Simulation summary

Within r2SCAN, Zr solute atom at the [001] symmetric tilt Σ5 (310) grain boundary in face-centred cubic Cu (Cu-site substitution, d = 2.1 Å from the GB plane, GB area per solute 0.81 nm²) (remark: this method missed its lab check) is found to have a ΔE_seg (bulk Cu substitutional reference, negative = exothermic segregation) of -0.48 eV.